Simulation summary

[DFT-LDA] RuAl₂ (#139), Nb_Al, 1 of 18 replaced (remark: doubtful): substitution energy = 1.77 eV
[r²SCAN] Ba₂MgCu₃Sb₄ (#21), Au_Cu (4-fold site), 1 of 9 replaced: substitution energy = -0.53 eV
[r²SCAN] Na₂Li₂CaBi₂ (#166), Si_Bi, 1 of 8 replaced: substitution energy = 2.26 eV
[r2SCAN+SOC] Hf3RhCu2Al3 (P31m), Ga substituting for Al, 1 in 9 (remark: doubtful: it includes the strain energy of another functional's geometry): substitution energy = 0.10 eV
[DFT-LDA] HfZr₄MoN₆ (#156), O_N (site 4 of 6), 1 of 24 replaced (remark: doubtful: it includes the strain energy of another functional's geometry): substitution energy = -1.74 eV
[revTPSS] hexagonal Laves phase Be₂W, Cr_W, 1 of 12 replaced (remark: doubtful: it includes the strain energy of another functional's geometry): substitution energy = 0.46 eV
[GGA-PBEsol] MgSnO2 (Ama2), N substituting for O (next to 1 Mg and 3 Sn), 1 in 16: substitution energy = 4.25 eV
[GGA-PBEsol] SrGa4O7 (C2/c), Zn substituting for Ga (site 1 of 2), 1 in 8: substitution energy = 3.21 eV
[r²SCAN] hexagonal InGaO₃ (#194), Ni_Ga, 1 of 8 replaced: substitution energy = 3.72 eV
[PET-OMat-S (machine-learned potential)] AgZn₂AlSe₄ (#121), Ga_Al, 1 of 5 replaced: substitution energy = 0.69 eV
[HSE] MoP (#156), Cu_Mo, 1 of 18 replaced (remark: doubtful): substitution energy = 2.54 eV
[HSE] InGa₅N₃As₃ (#156), Si_N (site 1 of 3), 1 of 12 replaced: substitution energy = 1.26 eV
[GGA-PBEsol] Hf₂TiMoN₂ (#38), C_N (next to 4 Hf, 1 Mo and 1 Ti), 1 of 8 replaced: substitution energy = 1.76 eV
[r²SCAN] wollastonite-type CaGeO₃, Sr_Ca (site 3 of 3), 1 of 6 replaced: substitution energy = 0.16 eV
[mBEEF] BaSi₂ (#62), Pd_Si (site 3 of 3), 1 of 16 replaced (remark: doubtful: it includes the strain energy of another functional's geometry): substitution energy = 0.76 eV
[HSE] TiCu₃Al₂ (#194), Si_Al, 1 of 12 replaced (remark: doubtful: it includes the strain energy of another functional's geometry): substitution energy = 0.18 eV
[r2SCAN+rVV10] NbRh (#123), vanadium substitutional on Nb, 1 of 16 replaced: substitution energy = 0.14 eV
[SOGGA] ordered In₀.₇₅Al₀.₂₅As₀.₅Sb₀.₅ (#156), Te_Sb (site 2 of 2), 1 of 8 replaced (remark: doubtful): substitution energy = -0.05 eV
[GGA-PBEsol] D0c Pt₃Al, Ni_Pt (site 1 of 2), 1 of 24 replaced: substitution energy = 0.37 eV
[r²SCAN] MgCd₂Zn₃S₆ (#156), As_S (site 3 of 6), 1 of 24 replaced (remark: doubtful): substitution energy = 2.51 eV
[HSE] ordered MgSn₀.₅Ge₀.₅N₂ (#31), Si_Sn, 1 of 4 replaced: substitution energy = -2.83 eV
[optB88-vdW] Sr₃PdP₄ (#71), Ba_Sr (8-fold site), 1 of 12 replaced (remark: doubtful: it includes the strain energy of another functional's geometry): substitution energy = 0.05 eV
[r2SCAN+SOC] Ba₂MgAg₃Sn₄ (#21), Bi_Sn (site 1 of 3), 1 of 12 replaced: substitution energy = -0.01 eV
[SG4] SrCu₂GeSe₄ (#40), Bi_Ge, 1 of 4 replaced: substitution energy = 1.00 eV
[SevenNet-0 (machine-learned potential)] Cs2CaCd2O4 (C2/m), N substituting for O (6-fold site), 1 in 12: substitution energy = 4.78 eV
[SevenNet-0 (machine-learned potential)] HfSnO₄ (#119), Nb_Hf, 1 of 5 replaced: substitution energy = 3.10 eV
[r²SCAN] CaScCuS3 (Cmcm), Y substituting for Sc, 1 in 6: substitution energy = -0.49 eV
[PET-OMAD-S (machine-learned potential)] LaPdCuZn (#160), Al_Zn, 1 of 8 replaced: substitution energy = -0.49 eV
[GGA-PBEsol] MgMn₂Pd₅ (#12), Ag_Pd (next to 2 Mg, 4 Mn and 6 Pd), 1 of 20 replaced (remark: doubtful: it relaxed to a cell whose proportions differ from the given one's by over 8%): substitution energy = 0.67 eV
[GGA-PBEsol] Sc₃Pt₇Si₄ (#2), Zr_Sc (16-fold site), 1 of 6 replaced: substitution energy = 0.34 eV
[HSE] Ta6VRu (I4/mmm), Mo substituting for V, 1 in 4: substitution energy = -0.63 eV
[BEEF-vdW] YMnPt₆ (#123), Pd_Pt (next to 8 Pt and 4 Y), 1 of 24 replaced (remark: doubtful: it includes the strain energy of another functional's geometry): substitution energy = 0.13 eV